Calculated properties

Task: estimate the DFT (PBE) result for Ga substituting for Al (site 1 of 4) in Ti2NbAl9 [C2/m] (1 in 18) (remark: doubtful: it relaxed to a cell whose proportions differ from the given one's by over 8%).
Answer: ΔE$_{sub}$ -0.01 eV

Task: estimate the r2SCAN meta-GGA result for an Al-for-Ge substitution (AlGe) in GeSi$_2$N$_4$ [I-42d, no. 122] (1 in 4) (remark: doubtful: it includes the strain energy of another functional's geometry).
Answer: ΔE$_{sub}$ -1.55 eV

Task: estimate the DFT (PBE) result for Cl substituting for O (next to 4 La) in La2Zr2O7 [Fd-3m] (1 in 28).
Answer: ΔE$_{sub}$ 6.29 eV

Q: What does MACE-MPA-0 (machine-learned potential) give for a Ga-for-Al substitution (GaAl) (next to 1 As and 3 P) in Al$_3$P$_2$As [Imm2, no. 44] (1 in 15)?
A: The ΔE$_{sub}$ is 0.38 eV.

Task: estimate the r2SCAN+rVV10 result for an Au-for-Ni substitution (AuNi) in PtNiCuAl$_3$ [R3m, no. 160] (1 in 4).
Answer: ΔE$_{sub}$ -0.09 eV

Q: What does AM05 give for Hg substituting for Ga (site 2 of 2) in Ga3AlAs4 [P-4m2] (under +1% of biaxial strain in the (001) plane, 1 in 12) (remark: doubtful: it includes the strain energy of another functional's geometry)?
A: The ΔE$_{sub}$ is 0.98 eV.

Q: What does DFT (PBEsol) give for Ag substituting for Pt in PtPdSi [I-4m2] (1 in 8) (remark: doubtful)?
A: The ΔE$_{sub}$ is 1.74 eV.

Q: What does DFT (PBEsol) give for an In-for-Ca substitution (InCa) in Pd$_5$CaSe [P4/mmm, no. 123] (1 in 4)?
A: The ΔE$_{sub}$ is 0.14 eV.

Task: estimate the SevenNet-0+D3(BJ) (machine-learned potential) result for an As-for-Se substitution (AsSe) (next to 3 Bi) in Bi$_3$Sb$_3$Se$_4$Te$_5$ [P1, no. 1] (1 in 8).
Answer: ΔE$_{sub}$ 0.93 eV

Q: What does PET-OMat-S (machine-learned potential) give for a B-for-N substitution (BN) in Hf$_4$C$_3$N [Cmmm, no. 65] (1 in 4)?
A: The ΔE$_{sub}$ is 3.09 eV.

Task: estimate the RPBE result for a W-for-Ta substitution (WTa) in TaNbRu$_2$ [P4/mmm, no. 123] (1 in 8) (remark: doubtful: it includes the strain energy of another functional's geometry).
Answer: ΔE$_{sub}$ 1.25 eV

Task: estimate the PBE+D3(BJ) result for a vanadium-for-Sn substitution (site 4 of 4) in Sn$_2$S$_3$Se [P3m1, no. 156] (1 in 12).
Answer: ΔE$_{sub}$ -0.49 eV

Task: estimate the DFT (PBEsol) result for a P-for-C substitution (PC) in Sn$_3$SiC$_4$ [P-43m, no. 215] (1 in 16).
Answer: ΔE$_{sub}$ 0.50 eV

Task: estimate the MACE-MPA-0 (machine-learned potential) result for a Ni-for-Si substitution (NiSi) (site 4 of 4) in ZrTiSi$_4$ [Amm2, no. 38] (1 in 20).
Answer: ΔE$_{sub}$ 0.13 eV

Q: What does DFT (PBEsol) give for a Ge-for-Si substitution (GeSi) (3-fold site) in SiSn [Ama2, no. 40] (1 in 16)?
A: The ΔE$_{sub}$ is -0.23 eV.

Task: estimate the DFT (PBEsol) result for a P-for-Ge substitution (PGe) (site 2 of 2) in Si$_4$CGe$_3$ [Amm2, no. 38] (1 in 12).
Answer: ΔE$_{sub}$ -0.83 eV

Q: What does SevenNet-0 (machine-learned potential) give for an As-for-P substitution (AsP) (site 7 of 8) in YTh$_3$P$_8$ [Pm, no. 6] (1 in 16)?
A: The ΔE$_{sub}$ is 0.17 eV.

Q: What does DFT (PBE) give for a substitutional Mo impurity (Mo$_{V}$) in bcc V (1 in 32)?
A: The ΔE$_{sub}$ is -0.32 eV.

Q: What does DFT (PBEsol) give for a Si-for-Sb substitution (SiSb) in In$_2$PSb [P-4m2, no. 115] (1 in 8)?
A: The ΔE$_{sub}$ is 0.89 eV.

Q: What does rev-vdW-DF2 give for a Se-for-Te substitution (SeTe) in a sheet of HfSiTe (under +0.5% of biaxial strain in its plane, 1 in 8) (remark: doubtful: it includes the strain energy of another functional's geometry)?
A: The ΔE$_{sub}$ is -0.92 eV.

Q: What does PW91 give for Se substituting for Cl (site 2 of 4) in BaMgF2Cl2 [Cm] (1 in 8)?
A: The ΔE$_{sub}$ is 3.28 eV.

Q: What does PET-OMAD-S (machine-learned potential) give for Nb substituting for W (site 2 of 3) in W3MoO12 [P4] (1 in 6)?
A: The ΔE$_{sub}$ is -0.13 eV.

Q: What does SevenNet-0 (machine-learned potential) give for O substituting for F in Li2F [P-3m1] (1 in 9)?
A: The ΔE$_{sub}$ is -0.07 eV.

Task: estimate the MACE-MPA-0 (machine-learned potential) result for a Br-for-O substitution (BrO) (site 1 of 4) in Lu$_2$TaNbO$_8$ [P2, no. 3] (1 in 16).
Answer: ΔE$_{sub}$ 4.68 eV

Q: What does DFT (PBEsol) give for an In-for-Si substitution (InSi) (site 2 of 3) in Ge$_3$Si$_3$N$_8$ [Pm, no. 6] (1 in 6)?
A: The ΔE$_{sub}$ is 5.41 eV.

Q: What does DFT-LDA give for As substituting for Ge in GeSi4C [P3m1] (1 in 4) (remark: doubtful: it includes the strain energy of another functional's geometry)?
A: The ΔE$_{sub}$ is 0.26 eV.

Task: estimate the DFT (PBE) result for a Cl-for-O substitution (ClO) (site 1 of 8) in Hf$_2$ZrTiO$_8$ [Pm, no. 6] (1 in 16) (remark: doubtful).
Answer: ΔE$_{sub}$ 4.02 eV

Task: estimate the r2SCAN meta-GGA result for a Ge-for-Si substitution (GeSi) in Ag$_2$SiTeO$_6$ [R3, no. 146] (1 in 4) (remark: doubtful: it includes the strain energy of another functional's geometry).
Answer: ΔE$_{sub}$ 2.97 eV

Q: What does DFT (PBE) give for an In-for-Mg substitution (InMg) in MgB$_2$TiO$_6$ [R-3, no. 148] (1 in 4) (remark: doubtful)?
A: The ΔE$_{sub}$ is 3.80 eV.

Q: What does DFT (PBEsol) give for a Ge-for-As substitution (GeAs) in Nb$_2$CAs MAX phase (1 in 8)?
A: The ΔE$_{sub}$ is 0.43 eV.

Task: estimate the WC result for a substitutional Li impurity (LiAg) in Ag [Fm-3m, no. 225] (1 in 27) (remark: doubtful: it includes the strain energy of another functional's geometry).
Answer: ΔE$_{sub}$ -0.58 eV

Q: What does optB88-vdW give for As substituting for N (site 1 of 4) in Ga2InN3 [R3] (1 in 12) (remark: doubtful: it includes the strain energy of another functional's geometry)?
A: The ΔE$_{sub}$ is 1.65 eV.